compound & space group & functional & result \\
\hline
orthorhombic Sc7Fe2Se2 & Imm2 & r²SCAN & minimum scandium–iron bond distance d_min 2.58 angstrom; minimum scandium–selenium bond distance d_min 2.79 angstrom \\
orthorhombic NaAgC5O5·2H2O & Pbcm & r2SCAN+rVV10 & minimum hydrogen–oxygen bond distance d_min 0.97 angstrom; minimum carbon–oxygen bond distance d_min 1.24 angstrom; minimum silver–oxygen bond distance d_min 2.32 angstrom; minimum sodium–oxygen bond distance d_min 2.33 angstrom \\
YScPtAu & F-43m & r²SCAN & minimum scandium–platinum bond distance d_min 2.98 angstrom; minimum yttrium–gold bond distance d_min 2.98 angstrom; minimum yttrium–platinum bond distance d_min 2.98 angstrom \\
tetragonal LiTl2AgS4 & I-4 & r2SCAN+rVV10 & minimum lithium–sulfur bond distance d_min 2.42 angstrom; minimum silver–sulfur bond distance d_min 2.53 angstrom; minimum thallium–sulfur bond distance d_min 2.54 angstrom \\
K3Cd2Cl2F5 & I4/mmm & r²SCAN & minimum cadmium–fluorine bond distance d_min 2.19 angstrom; minimum cadmium–chlorine bond distance d_min 2.55 angstrom; minimum potassium–fluorine bond distance d_min 2.98 angstrom \\
monoclinic Mg5Ga5Al2 & C2/m & r²SCAN & minimum gallium–aluminum bond distance d_min 2.59 angstrom; distance between nearest gallium atoms 2.77 angstrom; minimum magnesium–gallium bond distance d_min 2.85 angstrom; minimum magnesium–aluminum bond distance d_min 2.93 angstrom \\
monoclinic Sr6Cu(CN2)2N3 & P2_1/c & r²SCAN & minimum carbon–nitrogen bond distance d_min 1.23 angstrom; minimum copper–nitrogen bond distance d_min 1.88 angstrom; minimum strontium–nitrogen bond distance d_min 2.54 angstrom \\
LuNiH4 & Cmcm & r²SCAN & minimum nickel–hydrogen bond distance d_min 1.58 angstrom; minimum lutetium–hydrogen bond distance d_min 2.20 angstrom \\
orthorhombic Co5RhIr6 & Immm & r²SCAN & minimum cobalt–iridium bond distance d_min 2.57 angstrom; minimum rhodium–iridium bond distance d_min 2.64 angstrom \\
trigonal RbSrErBr6 & P-31c & r2SCAN+rVV10 & minimum erbium–bromine bond distance d_min 2.77 angstrom; minimum strontium–bromine bond distance d_min 3.03 angstrom; minimum rubidium–bromine bond distance d_min 3.37 angstrom \\
AuRhTe4 & P2/m & r2SCAN+rVV10 & minimum rhodium–tellurium bond distance d_min 2.66 angstrom; minimum gold–tellurium bond distance d_min 2.71 angstrom \\
NbVO5 & P21/c & r²SCAN & minimum vanadium–oxygen bond distance d_min 1.67 angstrom; minimum niobium–oxygen bond distance d_min 1.87 angstrom \\